Computed values

formula  space group  system  functional  result
Mn23FeO32  P-1  -  r2SCAN+U  effective mass of holes at 23° to the a-axis 1.8 m0; hole effective mass along a direction 4° from [111] 4.6 m0; hole effective mass along a direction 3° from [01−1] 40 m0
PtIrTe6  R-3, #148  -  r2SCAN+rVV10  cell volume per atom 25 Å^3/atom
Li3Cr3GeO8  R-3m, #166  -  r2SCAN+U  hole effective mass in the ab plane 4.6 m0; effective mass of holes in the c direction 8.5 m0
Cs2LiYBi2  Ibam  -  r2SCAN+rVV10  hole mass along the a-axis 0.50 m0; effective mass of holes in the c direction 0.69 m0; hole mass along the b-axis 9.5 m0
Ba2Ir3PtSn4  P-4m2, #115  -  r2SCAN meta-GGA  density of states at the Fermi level 0.78 per eV per atom
C8H7ClO3  P2_1, #4  -  r2SCAN+rVV10  distance between the nearest hydrogen and oxygen atoms 0.98 angstrom; distance between the nearest carbon and hydrogen atoms 1.08 angstrom; distance between the nearest carbon and oxygen atoms 1.22 angstrom; closest C–C contact distance 1.39 angstrom; distance between the nearest carbon and chlorine atoms 1.74 angstrom
Ca2AlSbO6  P2_1/c, #14  121Sb Mössbauer spectrum  r2SCAN meta-GGA  isomer shift (IS) at the Sb site relative to InSb 8.79 mm/s; Sb Mössbauer quadrupole coupling constant e²qQ 0.44 mm/s; Sb-site Vzz 1.01 ×10²¹ V/m²; EFG asymmetry parameter η at the Sb site 0.99
Hf5MnSn2  I4/mcm, #140  119Sn Mössbauer spectrum  r2SCAN meta-GGA  Sn Mössbauer shift δ (w.r.t. CaSnO3 or SnO2) 1.62 mm/s; Mössbauer quadrupole splitting of tin -1.35 mm/s; Sn-site Vzz 14.7 ×10²¹ V/m²; EFG asymmetry parameter η at the Sn site 0.82